First-principles data

| Formula | Space group | Case | Functional | Result |
|---|---|---|---|---|
| Zr4Nb4SnGe3 | Amm2 | - | rVV10 | N(E) within ~0.4 eV of E_F 0.561 states/eV per atom |
| Sc6Sn2SiTe3 | C2/m, no. 12 | P = 1 GPa | vdW-DF3-opt2 | N(E) within ~0.4 eV of E_F 0.316 states/eV per atom |
| Sr2Ir2InSi | P4mm, no. 99 | - | r²SCAN | N(E) within ~0.4 eV of E_F 0.433 states/eV per atom |
| Sr8BaLaZn2 | I4/mmm, no. 139 | - | r2SCAN+SOC | N(E) within ~0.4 eV of E_F 1.278 states/eV per atom; excess enthalpy over a mechanical mixture of P4/mmm Sr4LaZn and P4/mmm Sr4BaZn 22.30 meV atom⁻¹ |
| HfInN2 | P4/mmm, no. 123 | - | BLYP | N(E) within ~0.4 eV of E_F 0.279 states/eV per atom |
| Au2InO4 | I41/a, no. 88 | - | HSE06 | N(E) within ~0.4 eV of E_F 0.391 states/eV per atom |
| SrZn2GaGe | Fmm2, no. 42 | - | r²SCAN | N(E) within ~0.4 eV of E_F 0.219 states/eV per atom |
| Sc3Os2Au | P4/mmm, no. 123 | - | r²SCAN | N(E) within ~0.4 eV of E_F 0.403 states/eV per atom; maximum zone-centre phonon frequency ω_max of the modelled cell 332.7 1/cm |
| La3Y3InGa2Ge3 | C2, no. 5 | -3% biaxial strain parallel to (001) | HSE06 | N(E) within ~0.4 eV of E_F 0.541 states/eV per atom; strain energy per atom 23.91 meV atom⁻¹; mean in-plane stress σ_∥ (positive = tensile) -5.172 GPa |
| Au2AgZn | P4/mmm, no. 123 | - | AM05 | N(E) within ~0.4 eV of E_F 0.272 states/eV per atom |
| SrCaZn4Bi4 | C2/m, no. 12 | - | optB86b-vdW | N(E) within ~0.4 eV of E_F 0.098 states/eV per atom |
| NbSn2PtSe8 | P2/m, no. 10 | using the NbSn2PtS8 cell parameters | HSE06+D3(BJ) | N(E) within ~0.4 eV of E_F 0.237 states/eV per atom |
| CrAl2ScN | P4/mmm, no. 123 | using the CrFe2ScN cell parameters | GGA-PBEsol | N(E) within ~0.4 eV of E_F 0.635 states/eV per atom; maximum zone-centre phonon frequency ω_max of the modelled cell 759.2 1/cm; maximum atom-resolved spin moment 0.000 μ_B |
| TaVB4 | P6/mmm, no. 191 | superlattice with a 1 + 1 repeat | WC | N(E) within ~0.4 eV of E_F 0.398 states/eV per atom |
| BeZnPb2SbPAs2 | P1, no. 1 | - | optPBE-vdW | N(E) within ~0.4 eV of E_F 0.187 states/eV per atom; excess enthalpy over a mechanical mixture of P1 BeZnPb2P2As2 and P1 BeZnPb2Sb2As2 9.374 meV atom⁻¹ |
| In3SbSe2 | Fmmm, no. 69 | - | revTPSS | N(E) within ~0.4 eV of E_F 0.333 states/eV per atom |
| Sc3Ir2Tl | P4/mmm, no. 123 | - | HISS | N(E) within ~0.4 eV of E_F 0.244 states/eV per atom |
| Ni3AgAu2In6 | R-3, no. 148 | - | optB86b-vdW | N(E) within ~0.4 eV of E_F 0.467 states/eV per atom |
| Ta8Co3Si | P422 | - | HSE06 | N(E) within ~0.4 eV of E_F 0.643 states/eV per atom; VRH shear modulus G 93.05 GPa; isotropic Young's modulus in the Voigt–Reuss–Hill (VRH) scheme 246.9 GPa; maximum zone-centre phonon frequency ω_max of the modelled cell 408.0 1/cm; excess enthalpy over a mechanical mixture of I4/mcm Ta2Si and I4/mcm Ta2Co -2.645 meV atom⁻¹; VRH Poisson's ratio 0.327 |
| Co4NiPtGa6 | I4/mmm, no. 139 | - | r2SCAN+SOC | N(E) within ~0.4 eV of E_F 0.380 states/eV per atom |
| Ta3Ga3B | Imm2, no. 44 | - | GAM | N(E) within ~0.4 eV of E_F 0.354 states/eV per atom |
| WGe5C6 | C222, no. 21 | P = 12 GPa | AM05 | N(E) within ~0.4 eV of E_F 0.327 states/eV per atom |
| Ta4Nb4CoRu | Cmmm | - | HSE06 | N(E) within ~0.4 eV of E_F 0.582 states/eV per atom; electron spin polarization in an energy window around E_F 10.09 %; maximum atom-resolved spin moment 1.854 μ_B; excess enthalpy over a mechanical mixture of I4/mmm Ta2Nb2Ru and I4/mmm Ta2Nb2Co -94.70 meV atom⁻¹ |
| Mg2Sc2Ni | Fmmm, no. 69 | - | r²SCAN | N(E) within ~0.4 eV of E_F 0.598 states/eV per atom |